low-density a-InGaZnO4 (ρ = 5.53 g/cm³), O atom (bonded to 1 In, 1 Ga and 1 Zn at 1.82 to 2.09 Å), defect-free, quenched sample 5 / LAK on r2SCAN geometries (remark: such values missed their lab check; a learned potential made the glass) / ¹⁷O quadrupole coupling C_Q (eQV_zz/h) 3.82 MHz